Calculated properties

compound & space group & theory & lowest optical-branch frequency at the BZ center (negative for an imaginary mode) [cm-1] \\
\hline
tetragonal Ag2AlBSe4 & I-4 & PBEsol & 21.48 \\
rhombohedral MnFeNi2 & R3m & SevenNet-l3i5 (machine-learned potential) & 84.60 \\
orthorhombic Ti2N2O & Cmc21 & PBEsol & 106.0 \\
triclinic Pb7S5Se2 & P-1 & SevenNet-l3i5 (machine-learned potential) & 15.47 \\
tetragonal BaRhB & P4/nmm & PBEsol & 48.59 \\
monoclinic InAu2SnBi & C2/m & PBEsol & 17.27 \\
monoclinic InGaAl3As5 & Cm & PET-OMAD-S (machine-learned potential) & 51.14 \\
rhombohedral LaTlSeTe & R3m & PBEsol & 45.16 \\